Simulation summary

In2Si (Fm-3m) | SCAN (remark: doubtful) | electronic density of states near the Fermi level (within about 0.2 eV) 0.201 states/eV per atom